{"formula": "Ge3Sn2C3", "sg": "P3m1", "case": "[0001] axis strained uniaxially by +3.6%", "xc": "rev-vdW-DF2", "DOS within ~0.2 eV of EF [states/eV per atom]": 0.323, "elastic strain energy [meV/atom]": 5.183, "axial stress under uniaxial loading (tensile positive) [GPa]": 2.557}
{"formula": "ordered W0.5Mo0.5", "sg": "P4/mmm", "xc": "GGA-PBE", "DOS within ~0.2 eV of EF [states/eV per atom]": 0.548}